DFT results

reaction SiH3N(CH3)2* → N(CH3)2* + SiH3* on Si-terminated NiSi2(111) precovered with 3.5 N(CH3)2 per nm², periodic surface cell of 1.15 square nanometres by rev-vdW-DF2 (remark: the layer rearranges into a higher form than its reference, and a lower one may exist) → length of the breaking N-Si bond in the transition state 2.38 Å, imaginary frequency of the transition state (magnitude, rigid slab) 253 1/cm, net QTAIM charge on the adsorbate in the transition state -0.52 e, ZPE correction to the forward barrier 0.03 eV
SiH3N(CH3)2* dissociation to N(CH3)2* and SiH3* on the Si-terminated Mo3Si(110) surface at a precoverage of 17.7 Mo nm⁻², periodic surface cell of 1.35 square nanometres by rev-vdW-DF2 (remark: further bonds break past the saddle) → length of the breaking N-Si bond in the transition state 2.43 Å, imaginary frequency of the transition state (magnitude, rigid slab) 191 1/cm, net QTAIM charge on the adsorbate in the transition state -0.96 e, ZPE correction to the forward barrier -0.09 eV
reaction SiH3N(CH3)2* → N(CH3)2* + SiH3* on Si-terminated C54-TiSi2(111) precovered with 3.9 (Cp) per nm², periodic surface cell of 1.82 square nanometres by rev-vdW-DF2 (remark: the layer has a lower arrangement that the search missed; the surface itself rearranges; the layer rearranges into a higher form than its reference, and a lower one may exist; getting through the layer probably has a higher barrier) → length of the breaking N-Si bond in the transition state 2.43 Å, imaginary frequency of the transition state (magnitude, rigid slab) 85 1/cm, net QTAIM charge on the adsorbate in the transition state -1.27 e, ZPE correction to the forward barrier -0.05 eV
the reaction SiH3N(CH3)2* → N(CH3)2* + SiH3* on Si-terminated PtSi(011) (axes b < a < c) precovered with 3.8 CH3 per nm², 1.58 nm² cell by rev-vdW-DF2 → length of the breaking N-Si bond in the transition state 2.03 Å, imaginary frequency of the transition state (magnitude, rigid slab) 191 1/cm, net QTAIM charge on the adsorbate in the transition state -0.25 e, ZPE correction to the forward barrier -0.02 eV
reaction SiH3N(CH3)2* → N(CH3)2* + SiH3* on Ni-terminated δ-Ni2Si(100) (axes b < a < c) precovered with 22.9 Ni per nm², periodic surface cell of 1.05 square nanometres by rev-vdW-DF2 → length of the breaking N-Si bond in the transition state 2.90 Å, imaginary frequency of the transition state (magnitude, rigid slab) 158 1/cm, net QTAIM charge on the adsorbate in the transition state 0.19 e, ZPE correction to the forward barrier -0.20 eV